According to DFT-PBEsol, the band of the symmetric B-H stretch of BH2 bonded to two Si (one mode per cell) at the reacting site after the step BH3(g) + H* → BH2* + H2(g) (at a surface Si atom) on H-covered Si(001)-2×1 (2.4 nm² cell) (remark: not checked against measurements; the product may have lower forms) has an infrared band strength per cell for out-of-plane polarisation of 8.8 km/mol.
According to DFT-PBEsol, the band of the wag of NH2 bonded to Si (mixed with the Si-N stretch of NH2 bonded to Si; 2 modes per cell) at the reacting site after the step N-H* + HfCl4 → N-HfCl3* + HCl on (101) surface of α-cristobalite SiO2 with 4.9 NH2 groups per nm² (1.6 nm² per periodic cell) (remark: not checked against measurements; one of several forms of this termination; the product may have lower forms; less sure, as it couples to atoms that were held) has an infrared band strength per cell for out-of-plane polarisation of 12 km/mol.